formula, system, method, remark, result
aqueous complexation reaction [Fe(NH2OH)(H2O)5]2+ + NH2OH = [Fe(NH2OH)2(H2O)4]2+ + H2O, "ligand, in any protonation state: hydroxylamine", ωB97M-V/SMD//B3LYP-D4 with 12 explicit outer waters, this method missed its lab check; the method's mean absolute error on like measurements is 2.5 log units, log stability constant (log₁₀ K) at 25 °C 0.3; standard Gibbs free energy of reaction at 25 °C -1.4 kJ mol⁻¹
aqueous ligand substitution ([Au(C3H4N2)(OH)] + C3H3N2⁻ = [Au(C3H3N2)2]⁻ + H2O), "ligand, in any protonation state: pyrazole", LC-ωPBE-D3(BJ)/SMD//B3LYP-D4 with no outer waters, the same calculation in ωB97M-V/SMD missed its lab check; the method's mean absolute error on like measurements is 10.4 log units, log stability constant (log₁₀ K) at 25 °C 13.1
complexation equilibrium [Cr(CH3N5)(OH)(H2O)4]²⁺ + CH2N5⁻ ⇌ [Cr(CH3N5)2(OH)2(H2O)2]⁺ + H2O in water, "ligand, in any protonation state: 5-aminotetrazolate", ωB97M-V/C-PCM//B3LYP-D4 with no outer waters, the same calculation in ωB97M-V/SMD missed its lab check, log stability constant (log₁₀ K) at 25 °C 13.5
formation of [Mn(H2PO4)(OH)(H2O)4]⁺ and H2O from [Mn(H2O)6]³⁺ and HPO4²⁻ in aqueous solution, "ligand, in any protonation state: phosphate", PBE0-D3(BJ)/SMD//B3LYP-D4 with no outer waters, the same calculation in ωB97M-V/SMD missed its lab check; the method's mean absolute error on like measurements is 10.0 log units, log stability constant (log₁₀ K) at 25 °C 35.3
[Fe(H2O)6]³⁺(aq) + C9H6NO⁻(aq) ⇌ [Fe(C9H6NO)(H2O)4]²⁺(aq) + 2 H2O, "ligand, in any protonation state: 8-hydroxyquinolinate", r2SCAN-D4/SMD//B3LYP-D4 with 12 explicit outer waters, "the same calculation in ωB97M-V/SMD missed its lab check; the method's mean absolute error on like measurements is 2.9 log units; a ligand is largely a radical, so the oxidation state is only formal", log stability constant (log₁₀ K) at 25 °C 13.5
[Co(H2O)6]^3+ + C3H3N2^- <=> [Co(C3H4N2)(OH)(H2O)4]^2+ + H2O (aqueous), "ligand, in any protonation state: imidazole", PBE0-D3(BJ)/SMD//B3LYP-D4 with 12 explicit outer waters, the same calculation in ωB97M-V/SMD missed its lab check; the method's mean absolute error on like measurements is 3.3 log units, log stability constant (log₁₀ K) at 25 °C 22.5
formation of [Co(C2O4)2(H2O)2]⁻ from [Co(C2O4)(H2O)4]⁺ and C2O4²⁻ in aqueous solution with release of 2 H2O, "ligand, in any protonation state: oxalate", PBE0-D3(BJ)/SMD//B3LYP-D4 with no outer waters, the same calculation in ωB97M-V/SMD missed its lab check; the method's mean absolute error on like measurements is 10.0 log units, log stability constant (log₁₀ K) at 25 °C 23.2
the aqueous equilibrium [Mn(SO4)(H2O)5] + SO4²⁻ ⇌ [Mn(SO4)2(H2O)4]²⁻ + H2O, "ligand, in any protonation state: sulfate", ωB97M-V/C-PCM//B3LYP-D4 with no outer waters, the same calculation in ωB97M-V/SMD missed its lab check, log stability constant (log₁₀ K) at 25 °C 11.6